Within DFT-r2SCAN, Hf interstitial migration in ZB indium monophosphide (path: the lowest for long-range travel, charge +2) (remark: this method missed its lab check) is found to have a migration barrier at a hydrostatic volume change of -1.5% of 1.286 eV, a migration barrier at a hydrostatic volume change of +1.5% of 1.340 eV, a migration barrier at -2% biaxial strain in the (001) plane in the most favourable orientation of 1.266 eV, a migration barrier at +2% biaxial strain in the (001) plane in the most favourable orientation of 1.322 eV, a migration barrier at -1% strain under uniaxial stress along [110] in the most favourable orientation of 1.316 eV and a migration barrier at +1% strain under uniaxial stress along [110] in the most favourable orientation of 1.317 eV. V migration by the interstitial mechanism in rutile GeO2 in P42/mnm (path: the lowest for long-range travel along one line, charge +3) was studied in DFT-r2SCAN (remark: the supercell may bias an open shell's anisotropy; not checked against measurements), where its migration barrier at a hydrostatic volume change of -1.5% equals 0.768 eV, its migration barrier at a hydrostatic volume change of +1.5% equals 0.724 eV, its migration barrier at -2% biaxial strain in the (001) plane equals 0.846 eV, its migration barrier at +2% biaxial strain in the (001) plane equals 0.693 eV, its migration barrier at -1% strain under uniaxial stress along [100] in the most favourable orientation equals 0.862 eV and its migration barrier at +1% strain under uniaxial stress along [100] in the most favourable orientation equals 0.837 eV.